Formula & Method & Remark & Standard deviation over sites of the reaction energy of filling the O vacancy (from ½N2, charge 0 when empty and -1 when filled, Fermi level at the conduction band minimum) [eV] & Standard deviation over sites of the reaction energy of filling the O vacancy (from ½N2, charge +2 when empty and -1 when filled, Fermi level at the conduction band minimum) [eV] \\
\hline
substitutional nitrogen impurity (N_O) in amorphous InGaZnO$_{4}$ & HISS & a learned potential made the glass; not checked against measurements, and a related check on crystals missed & 0.47 & 0.72 \\